First-principles data

1. fragmentation of surface-bound Al(iPr-amd)(C2H5)2 into Al(C2H5)2 and iPr-amd adsorbates on the (110) face of NiAl (Al/Ni-terminated), iPr-amd: N,N'-diisopropylacetamidinate: rev-vdW-DF2 (remark: a much lower path may exist; DFT didn't follow the whole path) Al-N distance in the transition state (breaking bond) 2.54 Å, magnitude of the transition state's imaginary frequency (rigid slab) 96 cm-1, net Bader charge on the adsorbate in the transition state -0.26 e, zero-point correction to the forward barrier 0.01 eV
2. reaction Al(N(CH3)2)3Cl* → Al(N(CH3)2)2Cl* + N(CH3)2* on Al-terminated γ-TiAl(110): rev-vdW-DF2 Al-N distance in the transition state (breaking bond) 2.90 Å, magnitude of the transition state's imaginary frequency (rigid slab) 78 cm-1, net Bader charge on the adsorbate in the transition state -1.60 e, zero-point correction to the forward barrier -0.06 eV
3. the reaction Al(Me-amd)(CH3)2* → Al(CH3)2* + Me-amd* on Al/Sc-terminated Al3Sc(111), Me-amd: N,N'-dimethylacetamidinate: rev-vdW-DF2 Al-N distance in the transition state (breaking bond) 2.49 Å, magnitude of the transition state's imaginary frequency (rigid slab) 128 cm-1, net Bader charge on the adsorbate in the transition state -1.25 e, zero-point correction to the forward barrier -0.03 eV
4. the reaction Al(N(CH3)2)F2* → AlF2* + N(CH3)2* on Al-terminated RuAl(100): rev-vdW-DF2 Al-N distance in the transition state (breaking bond) 3.08 Å, magnitude of the transition state's imaginary frequency (rigid slab) 148 cm-1, net Bader charge on the adsorbate in the transition state -0.57 e, zero-point correction to the forward barrier -0.06 eV
5. the reaction Al(N(CH3)2)2F* → Al(N(CH3)2)F* + N(CH3)2* on Al/Rh-terminated RhAl(110): rev-vdW-DF2 Al-N distance in the transition state (breaking bond) 2.86 Å, magnitude of the transition state's imaginary frequency (rigid slab) 149 cm-1, net Bader charge on the adsorbate in the transition state -0.28 e, zero-point correction to the forward barrier -0.06 eV
6. reaction Al(CH3CH(CH3)O)(N(CH3)2)2* → Al(CH3CH(CH3)O)(N(CH3)2)* + N(CH3)2* on Al-terminated Al3Ti(110): rev-vdW-DF2 Al-N distance in the transition state (breaking bond) 3.02 Å, magnitude of the transition state's imaginary frequency (rigid slab) 111 cm-1, net Bader charge on the adsorbate in the transition state -1.59 e, zero-point correction to the forward barrier -0.06 eV
7. the reaction Al(N(CH3)2)2* → Al(N(CH3)2)* + N(CH3)2* on Al-terminated θ-CuAl2(001) precovered with 13.7 O per nm², 1.46 nm² cell: rev-vdW-DF2 (remark: the layer has a lower arrangement that the search missed; the saddle has no imaginary mode on a rigid slab; the surface itself rearranges; the layer rearranges into a lower form than its reference; may include a further rebuilding of the surface) Al-N distance in the transition state (breaking bond) 2.59 Å, net Bader charge on the adsorbate in the transition state 0.93 e
8. Al(Me-amd)(C2H5)2* → Al(C2H5)2* + Me-amd* on Al/Ir-terminated IrAl(110), Me-amd: N,N'-dimethylacetamidinate: rev-vdW-DF2 Al-N distance in the transition state (breaking bond) 3.49 Å, magnitude of the transition state's imaginary frequency (rigid slab) 23 cm-1, net Bader charge on the adsorbate in the transition state 0.03 e, zero-point correction to the forward barrier -0.06 eV